Calculated properties

Sn₁₁Si (C2) was studied in r²SCAN, where its effective mass of electrons equals 0.07 m0.

As substituting for O in AcOH (F4̄3m) (1 out of 8) was studied in PBEsol+SOC, where its total magnetic moment per cell equals 0.903 μ_B, its largest local spin magnetic moment μ_spin equals 0.255 μ_B and its magnitude of the largest atomic orbital magnetic moment equals 0.001 μ_B.